Computed values

SiI3N(CH3)2 adsorbed on the Si-terminated (10-11) surface of hexagonal MoSi2 by optB88-vdW//rev-vdW-DF2 (remark: the same calculation in rev-vdW-DF2 missed its lab check) => adsorption energy E_ads (negative = bound) -1.01 eV, formation energy with gas-phase CH4, NH3, SiH4, HI and H2 molecules as reference -1.77 eV
the reaction Al(N(CH3)2)2Cl* → Al(N(CH3)2)Cl* + N(CH3)2* on Al/Sc-terminated Al3Sc(111) by optB88-vdW//rev-vdW-DF2 (remark: the same calculation in rev-vdW-DF2 missed its lab check) => activation barrier relative to the adsorbed reactant 0.71 eV, transition-state energy relative to the gas-phase reactant -1.51 eV
hydroxylated m-ZrO2(-111) with 4.5 bridging OH/nm², (cyclopentadienyl)tris(dimethylamido)hafnium adsorbed, 1.33 nm² periodic slab, gas held at 10 Pa by transition-state theory on r²SCAN+rVV10 (remark: not checked against measurements; a lower, reacted state exists; includes a rearrangement of the surface) => log10 of the equilibrium site occupancy (fraction of sites) by the intact molecule at 250 °C, neglecting reactions -7.1
melt-quenched amorphous InGaZnO4 (quench rate 3 K/ps), O atom (bonded to 1 In and 2 Ga; 2.95 Å from the defect) at an O vacancy holding one H (charge +1; as H on metal; the missing O was bonded to 2 Ga and 2 Zn; nearest metals Zn at 1.6 Å, Zn at 2.2 Å, Ga at 2.3 Å, Ga at 2.6 Å and Ga at 3.5 Å) by r2SCAN (remark: not checked against measurements; a learned potential made the glass; without the cell's charged background, about 0.2 eV higher per unit of positive charge; with the core hole its sign may differ) => O 1s binding energy shift without final-state effects, relative to the O average in the defect-free film -0.22 eV, initial-state O 1s core-level binding energy shift relative to the same atom in the defect-free structure 0.03 eV